DFT-r2SCAN gives hexagonal HoMn<sub>6</sub>Ge<sub>6</sub> in P6/mmm a bulk modulus K of 135 GPa.
DFT-r2SCAN gives the (121) surface of ScAlO3 perovskite in Pnma an adsorption energy of intact CH<sub>4</sub> (r²SCAN) of -0.13 eV.
DFT-r2SCAN predicts that LuCuO3 in Pnma has a calculated E<sub>g</sub> of 0.43 eV.
DFT-HSE06 predicts that monoclinic strontium yttrium tantalate (Sr<sub>2</sub>YTaO<sub>6</sub>) in P2<sub>1</sub>/c has a formation energy of -3.29 eV/atom.